Within r2SCAN, LiCu2Se2 in P-3m1, trigonal is found to have an average atomic basin volume of lithium from Bader analysis of 3.9 Å3, an average atomic basin volume of copper from Bader analysis of 13.2 Å3 and an average atomic basin volume of selenium from Bader analysis of 28.5 Å3. Within r2SCAN, γ2-AuZn3 is found to have an average atomic basin volume of gold from Bader analysis of 21.4 Å3 and an average atomic basin volume of zinc from Bader analysis of 13.0 Å3. Within r2SCAN+rVV10, CsYMnS3 in Cmcm is found to have an average atomic basin volume of cesium from Bader analysis of 36.9 Å3, an average atomic basin volume of yttrium from Bader analysis of 14.3 Å3, an average atomic basin volume of manganese from Bader analysis of 13.1 Å3 and an average atomic basin volume of sulfur from Bader analysis of 33.0 Å3. Within r2SCAN+rVV10, Cs2AgCl2F2 in Cmce, orthorhombic is found to have an average atomic basin volume of cesium from Bader analysis of 34.3 Å3, an average atomic basin volume of silver from Bader analysis of 16.3 Å3, an average atomic basin volume of chlorine from Bader analysis of 33.0 Å3 and an average atomic basin volume of fluorine from Bader analysis of 14.6 Å3. Within r2SCAN, Co2Al in Cmmm, orthorhombic is found to have an average atomic basin volume of cobalt from Bader analysis of 14.5 Å3 and an average atomic basin volume of aluminum from Bader analysis of 5.4 Å3. Na2BiInO4 in P2/m was studied in r2SCAN, where its average atomic basin volume of sodium from Bader analysis equals 8.4 Å3, its average atomic basin volume of bismuth from Bader analysis equals 17.7 Å3, its average atomic basin volume of indium from Bader analysis equals 12.3 Å3 and its average atomic basin volume of oxygen from Bader analysis equals 15.7 Å3. CsHgCdF6 in C2/m, monoclinic was studied in r2SCAN, where its average atomic basin volume of cesium from Bader analysis equals 38.1 Å3, its average atomic basin volume of mercury from Bader analysis equals 16.6 Å3, its average atomic basin volume of cadmium from Bader analysis equals 14.7 Å3 and its average atomic basin volume of fluorine from Bader analysis equals 15.8 Å3. Within r2SCAN, MoCr2Pt8 in C2/m, monoclinic is found to have an average atomic basin volume of molybdenum from Bader analysis of 12.1 Å3, an average atomic basin volume of chromium from Bader analysis of 9.8 Å3 and an average atomic basin volume of platinum from Bader analysis of 16.6 Å3. Within r2SCAN+rVV10, C26H22N4O4 in P-1, triclinic is found to have an average atomic basin volume of carbon from Bader analysis of 10.2 Å3, an average atomic basin volume of hydrogen from Bader analysis of 6.0 Å3, an average atomic basin volume of oxygen from Bader analysis of 18.0 Å3 and an average atomic basin volume of nitrogen from Bader analysis of 14.4 Å3. CeMo2Si2C in P4/mmm, tetragonal was studied in r2SCAN, where its average atomic basin volume of cerium from Bader analysis equals 19.3 Å3, its average atomic basin volume of molybdenum from Bader analysis equals 14.8 Å3, its average atomic basin volume of silicon from Bader analysis equals 17.8 Å3 and its average atomic basin volume of carbon from Bader analysis equals 10.7 Å3. Within r2SCAN, CaCo2Ga2 in I4/mmm, tetragonal is found to have an average atomic basin volume of calcium from Bader analysis of 13.6 Å3, an average atomic basin volume of cobalt from Bader analysis of 16.1 Å3 and an average atomic basin volume of gallium from Bader analysis of 19.0 Å3. Within r2SCAN+rVV10, C10H6Cl6CuN2 in C2/c, monoclinic is found to have an average atomic basin volume of copper from Bader analysis of 12.4 Å3, an average atomic basin volume of carbon from Bader analysis of 9.8 Å3, an average atomic basin volume of nitrogen from Bader analysis of 12.2 Å3, an average atomic basin volume of hydrogen from Bader analysis of 5.8 Å3 and an average atomic basin volume of chlorine from Bader analysis of 30.3 Å3. ScRuPdAl in F-43m, cubic was studied in r2SCAN, where its average atomic basin volume of scandium from Bader analysis equals 9.4 Å3, its average atomic basin volume of ruthenium from Bader analysis equals 22.3 Å3, its average atomic basin volume of palladium from Bader analysis equals 20.9 Å3 and its average atomic basin volume of aluminum from Bader analysis equals 7.9 Å3. La4Te7 in P-42m was studied in r2SCAN+rVV10, where its average atomic basin volume of lanthanum from Bader analysis equals 23.3 Å3 and its average atomic basin volume of tellurium from Bader analysis equals 39.4 Å3. Within r2SCAN+U, NaTl2UCl6 in C2/m is found to have an average atomic basin volume of sodium from Bader analysis of 9.1 Å3, an average atomic basin volume of thallium from Bader analysis of 34.8 Å3, an average atomic basin volume of uranium from Bader analysis of 21.5 Å3 and an average atomic basin volume of chlorine from Bader analysis of 34.4 Å3. K2CdNiF6 in Fm-3m, cubic was studied in r2SCAN+U, where its average atomic basin volume of potassium from Bader analysis equals 19.2 Å3, its average atomic basin volume of cadmium from Bader analysis equals 13.4 Å3, its average atomic basin volume of nickel from Bader analysis equals 8.5 Å3 and its average atomic basin volume of fluorine from Bader analysis equals 14.5 Å3.